crystal, space group, system, method, remark, energy of formation [eV]
VZrHfS6, "R3, #146", "v_Hf^×, 36-atom cell, μ_i = μ_i(pure element)", r²SCAN+D3(BJ), -, 7.30
In9Ag2Sr3, "C2/m, #12", "In_i^×, 28-atom cell, μ_i = μ_i(pure element)", HSE, doubtful: it includes the strain energy of another functional's geometry, 1.75
Zn2HgCd3Te6, "P1, #1", "V_Te^× (site 2 of 6), 36-atom cell, μ_i = μ_i(pure element)", r²SCAN, -, 1.98
Rh6BaGe4, "P-6m2, #187", "V_Rh^× (12-fold site), 33-atom cell, μ_i = μ_i(pure element)", GGA-PBEsol, -, 1.04
Hg2K2SO3Cl4, "P21/m, #11", "V_O^× (2-fold site), 24-atom cell, μ_i = μ_i(pure element)", SCAN+rVV10, doubtful: it includes the strain energy of another functional's geometry, 2.69
Ru6NbHf5, "Immm, #71", "V_Ru^× (next to 6 Hf and 2 Nb), 24-atom cell, μ_i = μ_i(pure element)", r²SCAN-L, doubtful: it includes the strain energy of another functional's geometry, 1.86
SnIn2ZnO6, "R3, #146", "Sn_i^×, 40-atom cell, μ_i = μ_i(pure element)", mBEEF, doubtful: it includes the strain energy of another functional's geometry, 6.69
Al2GaIn3P6, "Cm, #8", "Cu_i^×, 36-atom cell, μ_i = μ_i(pure element)", PET-OMat-S (machine-learned potential), -, 1.13
Cd2Mg2SeTe3, "Pmm2, #25", "V_Te^× (site 2 of 2), 32-atom cell, μ_i = μ_i(pure element)", GGA-PBEsol, -, 2.64
La3ScO, Pm-3m, "neutral H interstitial, 35-atom cell, from the pure elements", GGA-PBEsol, -, -0.79
Mo3TiSe2Te6, "P3m1, #156", "V_Se^× (next to 3 Ti), 36-atom cell, μ_i = μ_i(pure element)", HSE, doubtful: it includes the strain energy of another functional's geometry, 1.19
In2YKI6, "R3, #146", "Y_In^× (site 1 of 2), 30-atom cell, μ_i = μ_i(pure element)", GGA-PBEsol, -, -0.17
InIr2Ti, "I4/mmm, #139", "Ti_Ir^×, 32-atom cell, μ_i = μ_i(pure element)", GGA-PBEsol, -, 0.85
AlFeMnNb, "F-43m, #216", "Al_Nb^×, 32-atom cell, μ_i = μ_i(pure element)", GGA-PBEsol, -, 0.31
Zn8CdMgTe10, "P1, #1", "V_Te^× (site 6 of 10), 40-atom cell, μ_i = μ_i(pure element)", r²SCAN+D4, doubtful: it includes the strain energy of another functional's geometry, 3.66
AlGa4P2As3, "P1, #1", "V_P^× (next to 4 Ga), 30-atom cell, μ_i = μ_i(pure element)", r²SCAN, -, 3.77
SrAg9Zn3, P-1, "neutral Ag vacancy (14-fold site), 26-atom cell, from the pure elements", HSE, doubtful: it includes the strain energy of another functional's geometry, 0.65
In5Ga3Se7S, P1, "neutral Se interstitial, 32-atom cell, from the pure elements", PET-OMAD-S+D3(BJ) (machine-learned potential), -, 1.65
TiZrHf2Te8, -, "V_Te^× (next to 2 Hf and 1 Ti) in a sheet, 36-atom cell, μ_i = μ_i(pure element)", PET-MAD-S 1.6 (machine-learned potential), -, 1.86
InAg2Sr5, "Fmmm, #69", "V_In^×, 32-atom cell, μ_i = μ_i(pure element)", r²SCAN+SOC, doubtful: it includes the strain energy of another functional's geometry, 1.85
AgBaF5, "P-1, #2", "V_F^× (site 2 of 5), 28-atom cell, μ_i = μ_i(pure element)", GGA-PBEsol, -, 2.13
O3-sodium titanium disulfide, "R-3m, #166", "Na_i^×, 28-atom cell, μ_i = μ_i(pure element)", HSE, doubtful: it includes the strain energy of another functional's geometry, 1.59
Zn8LaCa3, "P3, #143", "V_Ca^× (next to 1 Ca, 3 La and 12 Zn), 36-atom cell, μ_i = μ_i(pure element)", r²SCAN, -, 0.95
In5GaSe3S3, P1, "neutral Se-on-S antisite (site 3 of 3), 36-atom cell, from the pure elements", vdW-DF3-opt2, doubtful: it includes the strain energy of another functional's geometry, 0.22
Zn2Hg3CdTe6, "Pm, #6", "V_Hg^× (site 2 of 3), 24-atom cell, μ_i = μ_i(pure element)", SCAN, doubtful: it includes the strain energy of another functional's geometry, 1.57
TiLi2Cs2O4, "P-1, #2", "V_O^× (site 2 of 4), 36-atom cell, μ_i = μ_i(pure element)", r²SCAN+D3(BJ)-ATM, doubtful: it includes the strain energy of another functional's geometry, 6.23
SnNi2Sb, "P-6m2, #187", "V_Ni^×, 32-atom cell, μ_i = μ_i(pure element)", optB86b-vdW, doubtful: it includes the strain energy of another functional's geometry, 0.89
AlCu9NiRu, "P3m1, #156", "V_Cu^× (next to 3 Al, 10 Cu and 1 Ru), 36-atom cell, μ_i = μ_i(pure element)", r²SCAN, -, 0.84
CoNiGe, Pmc21, "neutral Ni-on-Ge antisite (next to 3 Co and 7 Ni), 24-atom cell, from the pure elements", HSE, doubtful: it includes the strain energy of another functional's geometry, -2.93
Zn4YCa, "Immm, #71", "Y_i^×, 24-atom cell, μ_i = μ_i(pure element)", HSE, doubtful: it includes the strain energy of another functional's geometry, 2.44
SnAl3Hf12, "P4/mmm, #123", "V_Hf^× (site 1 of 5), 32-atom cell, μ_i = μ_i(pure element)", r²SCAN-L, doubtful: it includes the strain energy of another functional's geometry, 2.00
AgCo4Se8, "I-4m2, #119", "Se_i^×, 26-atom cell, μ_i = μ_i(pure element)", AM05, doubtful: it includes the strain energy of another functional's geometry, 0.41